DFT results

Compound; Method; Remark; Result
splitting of AlH(OH)⁺ in vacuum into neutral AlH and the OH cation; ωB97M-V//ωB97X-D3(BJ); not checked against measurements; reaction energy for dissociation at 0 K 9.90 eV
reaction 2 MoOCl3(g) + 4 HI(g) → Mo(s) + MoO2Cl2(g) + 2 I2(g) + 4 HCl(g); rev-vdW-DF2; this method missed its lab check, putting depositions too far uphill; "ΔE_el for the reaction 0.37 eV; Gibbs free energy change at 200 °C for gaseous reactants and products each at 1 bar 0.26 eV; Gibbs free energy change at 300 °C for gaseous reactants and products each at 1 bar 0.21 eV; Gibbs free energy change at 400 °C for gaseous reactants and products each at 1 bar 0.18 eV"